GaSi2As (space group R3m); r2SCAN meta-GGA; calculated Kane energy parameter of the lowest vertical band-to-band transition 1.46 eV
BaIn2Br4 (space group Pmmn); r2SCAN+rVV10; effective mass of electrons 0.44 m_0